First-principles data

crystal & symmetry & system & theory & remark & result \\
\hline
GeCr$_{2}$SiTe$_{6}$ & No. 146 & - & MACE-MPA-0+D3(BJ) (machine-learned potential) & - & bulk modulus B 29 GPa \\
CsRbMg$_{2}$Br$_{3}$I$_{3}$ & No. 187 & - & BLYP+D3 & - & bulk modulus B 20 GPa \\
SrH$_{2}$ (strontium dihydride) & No. 225 & - & WC & - & calculated direct gap E$_{g}$,dir 2.599 eV \\
Zr$_{3}$PtS$_{4}$Te$_{4}$ & No. 6 & Br dopant on a S site (site 1 of 4), 1 in 8 & DFT-LDA & doubtful: it includes the strain energy of another functional's geometry & energy of substitution -0.15 eV \\
Mo2S3Te & P3m1 & neutral Cu interstitial, 24-atom cell, from the pure elements & PBE+D3(BJ) & - & energy of formation 1.10 eV \\
BiInO$_{3}$ (bismuth indate) & No. 62 & (100) facet, 12.2 Å film & DFT (PBE) & - & E$_{vac}$ − E$_{VBM}$ 5.80 eV \\
GeSi$_{5}$N$_{8}$ & No. 6 & C dopant on a N site (site 3 of 8), 1 in 16 & PBE+D3 & doubtful & total spin moment m$_{s}$ of the cell 1 μ_B \\
rutile tungsten(IV) oxide(001) surface & - & 6.7 Å film & DFT-LDA & doubtful: it includes the strain energy of another functional's geometry & surface energy 2.14 J/m² \\